DFT results

B2 NiMn [Pm-3m], -1.5% uniaxial strain along [111]
functional: MEAM (force field)
strain energy: 1.953 meV atom⁻¹
applied uniaxial stress (σ > 0 for tension): -3.615 GPa

Mg6 Se1 Te5 [Cm]
functional: PBEsol
density: 3.724 g/cm3
avg. NN distance rNN: 2.699 angstrom
a-axis length: 7.778 angstrom
lattice parameter b: 13.48 angstrom
length of lattice vector c: 7.778 angstrom
conventional unit cell angle β: 109.4 °